{"formula": "ScInAlN₃", "sg": "P3m1, #156", "case": "(101̄0) biaxial strain, ε_∥ = -2.25%, ε_⊥ = 0", "xc": "DFT (LDA)", "mean electron effective mass [m_e]": 0.52}
{"formula": "ScYN₂", "sg": "P4/mmm, #123", "xc": "DFT (r2SCAN)", "remark": "doubtful", "mean electron effective mass [m_e]": 0.23}
{"formula": "HgZnPI", "sg": "Pmm2", "case": "+1% biaxial strain in the (001) plane", "xc": "DFT (LDA)", "mean electron effective mass [m_e]": 0.15}
{"formula": "TiSiO4", "sg": "F-43m", "case": "at 6 GPa", "xc": "DFT (PBE)", "mean electron effective mass [m_e]": 3.31}
{"formula": "CaPbZr2O6", "sg": "Pmm2", "xc": "mBJ", "mean electron effective mass [m_e]": 0.86}
{"formula": "HfGeO4", "sg": "I-4m2", "xc": "DFT (PBE)", "mean electron effective mass [m_e]": 0.52}
{"formula": "BaPbSn₂O₆", "sg": "P4/mmm, #123", "xc": "DFT (r2SCAN)", "mean electron effective mass [m_e]": 0.25}
{"formula": "Pb₃TeO₆", "sg": "Cmcm, #63", "xc": "rev-vdW-DF2", "mean electron effective mass [m_e]": 0.73}
{"formula": "Li₂Cu₂NCl", "sg": "Immm, #71", "case": "+1% (010) biaxial strain", "xc": "DFT (r2SCAN)", "remark": "doubtful", "mean electron effective mass [m_e]": 0.68}
{"formula": "PbSnS₂", "sg": "R3m, #160", "xc": "rev-vdW-DF2", "mean electron effective mass [m_e]": 0.39}
{"formula": "Ga₄SeS₃", "sg": "P3m1, #156", "xc": "revPBE+D3(BJ)", "remark": "doubtful", "mean electron effective mass [m_e]": 0.53}
{"formula": "B₃AlIn₂N₆", "sg": "P31m, #157", "xc": "DFT (PBEsol)", "mean electron effective mass [m_e]": 0.31}